Calculated properties

Task: estimate the optB88-vdW//r2SCAN+rVV10 result for the reaction Ru(EtCp)2 → C14H17Ru* + H* (by C-H scission, on the surface's metal atoms; Ru(EtCp)2 = bis(ethylcyclopentadienyl)ruthenium) at a full inhibitor layer of diethyl disulfide (bound by Et2S2 → 2 C2H5S*; 2.8 per nm²), less one molecule per cell, on bare TiN(100) (1.78 nm² cell) (remark: not checked against measurements).
Answer: ETS − E(separated reactants) 1.17 eV, Ea from the adsorbed state 2.15 eV and ΔETS, inhibited minus uninhibited surface, each at its best site 0.96 eV

Task: estimate the transition-state theory on r2SCAN+rVV10 result for (cyclopentadienyl)tris(dimethylamido)zirconium adsorbed on a full inhibitor layer of (dimethylamino)trimethylsilane (bound by SiMe3(NMe2) + H* → SiC3H9* + C2H7N; 2.8 per nm²), less one molecule per cell, on amorphous SiO2 with 4.1 OH/nm² (A = 1.45 nm² per cell) (remark: not checked against measurements; one patch of a glass that a learned potential made; the slab has a lower form; with estimated vibrations).
Answer: Arrhenius Ea for molecular desorption at 250 °C 0.63 eV, log10 of the frequency factor for molecular desorption in s⁻¹ at 250 °C 19.0, log10 k_des (k_des in s⁻¹) for desorption of the intact molecule at 150 °C 11.5 and log10 k_des (k_des in s⁻¹) for desorption of the intact molecule at 250 °C 13.0

Task: estimate the transition-state theory on optB88-vdW//r2SCAN+rVV10 result for tetrakis(ethylmethylamido)hafnium adsorbed on a full inhibitor layer of ethanol (bound by EtOH + OH* → C2H5O* + H2O; 5.9 per nm²), less one molecule per cell, on amorphous HfO2 with 6.7 OH/nm² (1.19 nm² surface unit cell, gas-phase pressure of 10 Pa) (remark: not checked against measurements; crowded by its periodic images; one patch of a glass that a learned potential made; with estimated vibrations).
Answer: log10 of the equilibrium fractional coverage by the intact molecule at 250 °C, ignoring reactions -4.8

Task: estimate the transition-state theory on r2SCAN+rVV10 result for the reaction [C6H5N]H* + Al(iBu)3 → [C6H5N]Al(iBu)2* + isobutane (Al(iBu)3 = triisobutylaluminium) at a full inhibitor layer of aniline (bound by aniline → C6H6N* + ½ H2; 2.7 per nm²) on pristine W(110) (1.48 nm² surface unit cell, gas-phase pressure of 10 Pa) (remark: not checked against measurements; with estimated vibrations).
Answer: activation energy for reaction out of the adsorbed state from the Arrhenius equation at 250 °C 1.13 eV, log₁₀ of the Arrhenius prefactor for the surface reaction starting from the adsorbed state, in s⁻¹, at 250 °C 13.1, log10[k(250 °C)/s⁻¹] for the adsorbed precursor state reacting 2.2, lg(k_rev/s⁻¹), T = 250 °C -2.4, Arrhenius-form activation energy for release of the gaseous product from the surface at 250 °C 0.66 eV and log₁₀ of the Arrhenius prefactor for desorption of the gaseous reaction product, in s⁻¹, at 250 °C 16.3